* tetragonal InLa3Mg2 [P4/mmm, No. 123], (110) surface, 13.8 Å film: PBEsol surface energy per unit area 0.84 J m⁻²